First-principles data

Crystal; Space group; Theory; Static dielectric constant
AlGaN3Sc; P6_3mc, hexagonal; DFT-PBEsol; 11.2